DFT results

Within DFT (r2SCAN), Ni2PtB [Cmcm] is found to have a shear modulus of 67 GPa and a Young's modulus of 183 GPa.

Within DFT (r2SCAN), Zr2CuSi2 [C2/m, #12] is found to have a shear modulus of 98 GPa and a Young's modulus of 242 GPa.

Within DFT (r2SCAN), MgZn3S4 [P-43m] is found to have a shear modulus of 30 GPa and a Young's modulus of 80 GPa.

Rb3InBi2 [Ibam, #72] was studied in r²SCAN+rVV10, where its shear modulus equals 6 GPa and its Young's modulus equals 15 GPa.